| compound | symmetry | system | measured | theory | remark | surface energy [J/m²] |
|---|---|---|---|---|---|---|
| TiO2-B | - | (110) slab, 7.1 Å thick film | TiO2 (rutile, P42/mnm): mean surface energy 2.2 J/m² (anhydrous surface) | PBEsol | - | 0.66 |
| Ta2WMo3 intermetallic | Amm2 | (010) slab, 9.2 Å thick film | - | EAM (force field) | - | 2.20 |
| corundum V2O3 | R-3c | (0001) surface, 9.5 Å film | - | optB88-vdW | doubtful: it includes the strain energy of another functional's geometry | 2.04 |
| α-cristobalite SiO2 | P4_12_12 | (001) slab, 8.9 Å thick film | SiO2 (phase not stated): mean surface energy 0.2577 J/m² (powder, filler surface in air, sum of dispersion and polar components, gravimetric wetting measurement) | PET-OMat-S (machine-learned potential) | - | 1.91 |
| hafnium niobium nitride (Hf2NbN3) | Immm | (001) slab, 14.2 Å thick film | - | PBEsol | - | 2.96 |
| C11b Hf2Cu | - | (001) slab, 22.0 Å thick film | - | PBEsol | - | 2.75 |
| IrInBi intermetallic | F-43m | (110) slab, 6.8 Å thick film | - | LDA | - | 0.97 |
| AuAg3 | R-3m | (11-20) surface, 4.4 Å film | - | EAM (force field) | - | 1.12 |
| actinium hydride (AcH2) | Fm-3m | (111) slab, 10.1 Å thick film | - | r2SCAN+rVV10 | doubtful: it includes the strain energy of another functional's geometry | 0.74 |
| ThSiO4 | I41/amd | (110) surface, 12.6 Å film | - | PBEsol | - | 1.16 |
| Zn5S4Te | I-4m2 | (100) slab, 5.9 Å thick film | - | LDA | doubtful: it includes the strain energy of another functional's geometry | 0.59 |
| Ti2Ni2GeSi | Pmn2_1 | (100) slab, 3.7 Å thick film | - | optB88-vdW | doubtful: it includes the strain energy of another functional's geometry | 2.14 |
| cobalt nickel silicide (Co2NiSi6) | I4/mmm | (100) slab, 3.8 Å thick film | - | WC | doubtful: it includes the strain energy of another functional's geometry | 1.84 |
| lithium platinum boride (Li2Pt3B) | P4_332 | (001) slab, 6.8 Å thick film | - | BLYP | doubtful: it includes the strain energy of another functional's geometry | 1.08 |
| SiC | R-3m | (11-20) slab, 7.7 Å thick film | SiC (hexagonal, P63mc): mean surface energy 3 J/m² | PBE | - | 2.40 |
| gamma′-TaCo3 | - | (111) slab, 4.1 Å thick film | - | PBEsol | - | 3.02 |
| wurtzite CuH | - | (10-10) slab, 4.9 Å thick film | - | PBE | doubtful: it includes the strain energy of another functional's geometry | 0.57 |
| K2PtCl6-type Rb2WCl6 | - | (111) slab, 5.7 Å thick film | - | PBE | doubtful: it includes the strain energy of another functional's geometry | 0.06 |
| niobium vanadium nitride (Nb2VN3) | Pmn2_1 | (100) slab, 4.4 Å thick film | - | RPBE | doubtful: it includes the strain energy of another functional's geometry | 2.60 |
| scheelite-type PbMoO4 | - | (001) slab, 9.0 Å thick film | - | PBE | doubtful: it includes the strain energy of another functional's geometry | 0.31 |
| L1₀-ordered AuAg | - | (110) slab, 10.3 Å thick film | - | PBE | - | 0.88 |
| cobalt nickel boride (CoNi3B2) | Fmm2 | (110) slab, 3.6 Å thick film | - | PBEsol | doubtful: it includes the strain energy of another functional's geometry | 3.00 |
| HfTiAg intermetallic | I4mm | (100) slab, 4.6 Å thick film | - | PBEsol | - | 2.00 |
| calcium palladium arsenide (CaPd2As2) | I4/mmm | (100) slab, 8.6 Å thick film | - | r2SCAN+rVV10 | doubtful: it includes the strain energy of another functional's geometry | 1.07 |